Computed values

At the PET-OMAD-S (machine-learned potential) level, BaPb2Te3 (P-3m1) (remark: without LO-TO splitting) shows a highest phonon wavenumber at q = 0 (without LO–TO splitting) of 120 cm⁻¹. According to HSE06, PbSr3S4 (P4/mmm) (on the lattice of BaSr3S4) (remark: doubtful: two programs disagree under PBEsol) has a lowest zone-center optical phonon frequency (negative if imaginary) of -71.65 cm⁻¹. According to PBEsol, Fe₆Co₄NiPt intermetallic (No. 12) has an average volume per atom of 11.5 Å3/atom. At the MACE-MPA-0+D3(BJ) (machine-learned potential) level, Ag2CdSiS4 (Pmn21) (-1.2% biaxial strain in the (010) plane) shows an average volume per atom of 21.8 Å3/atom.